Simulation summary

Within r²SCAN, orthorhombic Al2Ba2Se5 [Pbca] is found to have a calculated band gap of 3.0 eV.

Within r2SCAN+U, Mg2MnAl2V3O2(PO4)4(OH)F [P1] is found to have a shear modulus of 34 GPa and a Young's modulus of 85 GPa.

monoclinic Cu3BiFr2F11 [Cm] was studied in r2SCAN+U, where its shear modulus equals 15 GPa and its Young's modulus equals 41 GPa.

CrIr [Pmma] was studied in r²SCAN, where its volume equals 13 Å³/atom.

marcasite MnSb2 was studied in PBEsol, where its volume equals 21 Å³/atom.

Within r²SCAN, NiPd2 [I4/mmm] is found to have a density of 11.03 g/cm³, an energy above competing phases of 4 meV/atom, a cohesive energy of 4.30 eV/atom and a states at Fermi level of 0.84 per eV per atom.

tetragonal Tc2RuSr2KO9 [I4/mmm] was studied in HSE06, where its net moment equals 0.0 μB/atom.

triclinic RuFe7O12 [P1] was studied in r2SCAN+U, where its shear modulus equals 84 GPa and its Young's modulus equals 223 GPa.